Simulation summary

With DFT-PBEsol, we obtain for the Mg-Sc-Au-Zn compound Mg3Sc2Au2Zn [P-4m2, tetragonal] a C33 of 101.0 GPa, a C44 of 65.96 GPa, a Poisson's ratio νH in the Hill approximation of 0.298, a vL (polycrystal) of 4.314 km/s, a polycrystalline transverse sound velocity of 2.314 km/s and an elastic Debye temperature θD of 292.4 K.
Calculations on WVS2Se2 [P3m1, trigonal] with rVV10 yield an enthalpy of formation of -0.75 eV atom⁻¹.
With r²SCAN+D3(BJ), we obtain for Na2AgAuF8 (sodium silver gold fluoride) [Fmmm, orthorhombic] a low-frequency dielectric constant of 4.9.
Calculations on Li4ZrS4 (lithium zirconium sulfide) [I-42m, tetragonal] with DFT-PBEsol yield a harmonic average of the effective mass of holes over crystal directions of 1.534 m0, a Voigt–Reuss–Hill shear modulus of 13.29 GPa, a Hill Young's modulus EH of 34.14 GPa, a C11 of 59.25 GPa and a C12 of 14.16 GPa.
With DFT-HSE06, we obtain for the W-Mo-Sn compound W6MoSn [Pm-3, cubic] (keeping the Nb6MoSn lattice) (remark: doubtful) a DOS within ~0.2 eV of EF of 0.396 states/eV per atom.
With DFT-r2SCAN, we obtain for Ti3GaN (titanium gallium nitride) [P4/mbm, tetragonal] a V/N of 13.7 Å³/atom.
Calculations on Sr3TiAl2O9 [P-3m1] (+1% biaxial strain in the (0001) plane) with DFT-r2SCAN yield a DOS within ~0.4 eV of EF of 0.552 states/eV per atom, an elastic strain energy of 2.524 meV atom⁻¹ and an average in-plane stress (tensile positive) of 3.469 GPa.
Calculations on 8H-ZnS [P6_3mc, hexagonal] (-0.8% (11-20) biaxial strain) with GW (G0W0 from r²SCAN) yield a calculated minimum direct band gap of 3.650 eV. In the lab, unstrained ZnS (8H, P63mc) shows a band gap of 3.83 eV.
Calculations on the Hf-Nb-Cr compound HfNbCr4 [F-43m, cubic] (+1.5% (110) biaxial strain) with v2-sregTM yield a DOS within ~0.2 eV of EF of 0.625 states/eV per atom.
With PET-MAD-S 1.6 (machine-learned potential), we obtain for InAl2PAs2 [P3m1, trigonal] (uniaxial strain ε = +1% along [0001]) a V/N of 24.0 Å³/atom.
With DFT-HSE06, we obtain for CuO (copper oxide) [P4_2/mmc, tetragonal] (keeping the AgO lattice) a lowest optical phonon frequency at Γ (imaginary shown as negative) of 104.1 cm^-1.
With TASK, we obtain for BeZnSeTe [R3m, rhombohedral] (+4.5% strain along the [1-100] axis, no transverse cell relaxation) a calculated minimum direct band gap of 2.429 eV.
With DFT-r2SCAN, we obtain for the La-Al-Ga compound La4Al3Ga [Cm, monoclinic] an enthalpy of formation of -0.49 eV atom⁻¹.
Calculations on RhB [I4/mmm] with MS-B86bl yield a DOS within ~0.4 eV of EF of 0.376 states/eV per atom.
With DFT-PBEsol, we obtain for Zr2CS MAX phase (+3% (10-10) biaxial strain) a DOS within ~0.2 eV of EF of 0.204 states/eV per atom, an elastic strain energy of 29.94 meV atom⁻¹ and an average in-plane stress (tensile positive) of 10.20 GPa.
With DFT-HSE06, we obtain for Cu3AsS4 [P-43m, cubic] (+1% (111) biaxial strain) an elastic strain energy of 1.705 meV atom⁻¹ and an average in-plane stress (tensile positive) of 1.414 GPa.
With DFT-PBEsol, we obtain for Na2HgSnS4 (sodium mercury tin sulfide) [I-4, tetragonal] an elastic Debye temperature θD of 160.0 K.
With DFT-PBEsol, we obtain for InGaZnO4 [R3m] (+1% uniaxial strain along [0001]) an elastic strain energy of 0.650 meV atom⁻¹ and a σ_uniaxial (tensile > 0) of 1.797 GPa.
Calculations on Zr2Se (zirconium selenide) [P6_3/mmc, hexagonal] (+1.5% (11-20) biaxial strain) with GFN1-xTB (tight binding) (remark: doubtful: it relaxed to a cell whose proportions differ from the given one's by over 8%) yield a lowest optical phonon frequency at Γ (imaginary shown as negative) of 26.97 cm^-1.
Calculations on TaSi (tantalum silicide) [Immm, orthorhombic] with MN15-L yield a DOS within ~0.2 eV of EF of 0.183 states/eV per atom and a Fermi velocity averaged over the Fermi surface of 3.938 10⁵ m/s.
With DFT-r2SCAN, we obtain for TaMo2WN4 (tantalum molybdenum tungsten nitride) [Amm2, orthorhombic] a DOS within ~0.4 eV of EF of 0.413 states/eV per atom, a max. Γ phonon freq. (computed cell) of 626.5 cm^-1 and a ΔH_mix relative to Mo3WN4 (P-6m2) and Ta3WN4 (P-6m2) of -8.100 meV atom⁻¹.
With DFT (LDA), we obtain for Mg2Sc6N (magnesium scandium nitride) [Fm-3m, cubic] a Poisson's ratio νH in the Hill approximation of 0.250, a vL (polycrystal) of 6.377 km/s, a polycrystalline transverse sound velocity of 3.681 km/s and an elastic Debye temperature θD of 450.1 K.
Calculations on the Hf-Ru-Ga compound HfRuGa5 [P4/mmm, tetragonal] with vdW-DF3-opt1 yield an enthalpy of formation of -0.36 eV atom⁻¹.
Calculations on NiCo [Pm-3m] with mBEEF yield a V/N of 11.1 Å³/atom.